According to DFT-LDA, the Va<sub>Si</sub><sup>×</sup> defect (site 1 of 11) in GeSi<sub>11</sub> (Cm) (supercell of 36 atoms) (remark: doubtful) has a total spin moment per cell of 0.250 μ_B and a maximum local spin moment of 0.048 μ_B.
At the RPBE+D3 level, the Ga<sub>Zn</sub> defect (site 2 of 2) in Zn<sub>3</sub>P<sub>2</sub>S<sub>8</sub> (P-4n2) (substituted fraction x = 1/6) (remark: doubtful: the moment doesn't fit the electron count, so bands are partly filled on this k-mesh) shows a total spin moment per cell of 0.700 μ_B and a maximum local spin moment of 0.173 μ_B.
According to DFT (PBEsol), the Va<sub>As</sub><sup>×</sup> defect (next to 3 Al and 1 Ga) in AlGa<sub>5</sub>N<sub>4</sub>As<sub>2</sub> (P3m1) (supercell of 36 atoms) (remark: doubtful) has a total spin moment per cell of 0.122 μ_B and a maximum local spin moment of 0.020 μ_B.
According to PBE+D3(BJ), Si substituting for Ga (site 2 of 8) in Ga8Te2Se3S3 (P3m1) (1 in 24) (remark: doubtful) has a total spin moment per cell of 0.308 μ_B and a maximum local spin moment of 0.027 μ_B.
At the r²SCANh level, Br substituting for Se in TiSnS3Se (P3m1) (1 in 4) (remark: doubtful) shows a total spin moment per cell of 0.500 μ_B and a maximum local spin moment of 0.143 μ_B.
According to DFT (PBEsol), the Al<sub>Si</sub> defect (site 2 of 2) in α-silicon nitride (substituted fraction x = 1/12) (remark: doubtful) has a total spin moment per cell of 0.466 μ_B and a maximum local spin moment of 0.059 μ_B.
According to DFT (PBE), a neutral cadmium-site vacancy (V_Cd) (site 2 of 2) in Cd2SeSO8 (Pm) (24-atom cell) has a total spin moment per cell of 2 μ_B and a maximum local spin moment of 0.321 μ_B.
According to DFT (PBE), the H<sub>O</sub> defect (next to 2 Ti) in Ti<sub>3</sub>SiO<sub>8</sub> (P-4m2) (substituted fraction x = 1/16) has a total spin moment per cell of 1.001 μ_B and a maximum local spin moment of 0.250 μ_B.
According to DFT (PBEsol), Ti substituting for V in AuSbV2O7 (C2) (16.7% Ti) (remark: doubtful: the moment doesn't fit the electron count, so bands are partly filled on this k-mesh) has a total spin moment per cell of 0.769 μ_B and a maximum local spin moment of 0.073 μ_B.
According to DFT (r2SCAN), the F<sub>O</sub> defect (site 2 of 6) in TiZrHf<sub>2</sub>O<sub>8</sub> (Pmm2) (substituted fraction x = 1/16) has a total spin moment per cell of 1 μ_B and a maximum local spin moment of 0.783 μ_B.
At the PBE+U level, the P<sub>S</sub> defect in O3-type sodium chromium disulfide (substituted fraction x = 1/14) shows a total spin moment per cell of 20 μ_B and a maximum local spin moment of 3.215 μ_B.
According to LAK, the Br<sub>S</sub> defect in strontium disulfide (SrS<sub>2</sub>) (I4/mcm) (substituted fraction x = 1/16) (remark: doubtful) has a total spin moment per cell of 0.333 μ_B and a maximum local spin moment of 0.162 μ_B.